Calculated properties

| Crystal | Case | Functional | Remark | Atomic s spin population ρ_s in the PAW sphere [electrons] | p-electron spin moment of the atom within its PAW sphere [electrons] | Atomic d spin population ρ_d within the PAW radius [electrons] |
|---|---|---|---|---|---|---|
| reduced-density amorphous InGaZnO4 (ρ = 5.24 g cm⁻³) | In atom (neighbours O at 2.05, 2.09 and 2.14 Å; nearest metal Zn at 3.03 Å; 3.3 Å from the defect) with the most spin in its sphere at an O vacancy holding one H (charge 0; as H on metal; the missing O was bonded to 2 In and 2 Zn; nearest metals Zn at 1.8 Å, Zn at 2.0 Å, Ga at 3.3 Å, In at 3.3 Å and In at 3.4 Å) | HSE06 on r2SCAN geometries | a learned potential made the glass; it may ionize in a larger cell; this form is never the stable one in HSE06 | 0.193 | 0.064 | 0.011 |